Computed values

ScInGaN3 in P-3m1, Pb substituting for Sc, 1 in 8; DFT (r2SCAN); unit cell dimension a 3.186 angstrom; c lattice constant 15.46 angstrom; mean distance between the dopant and its 6 nearest neighbours 2.348 angstrom; relative change in mean atomic volume 1.803 %